Computed values

r²SCAN gives Ir2MnSi (I4/mmm) a mass density of 14.52 g/cc, a decomposition energy (negative if stable) of 80 meV/atom, a cohesive energy of 6.06 eV per atom and an electronic DOS g(EF) of 0.28 per eV per atom.